DFT (PBEsol) gives a neutral Ga vacancy (next to 4 P) in AlInGa2P3As (Pm) (32-atom cell) a computed HOMO-LUMO gap of 0.000 eV.